compound & space group & method & remark & energy of formation [eV/atom] \\
\hline
Lu$_6$TeO$_{12}$ & R-3 & r2SCAN & - & -3.42 \\
Na$_2$BeSnP$_2$ & P3m1 & r2SCAN & - & -0.47 \\
LiMnBiO & Pmma & LDA & doubtful: it includes the strain energy of another functional's geometry & -1.01 \\
EuCuBi & P6$_3$/mmc & r2SCAN & - & -0.64 \\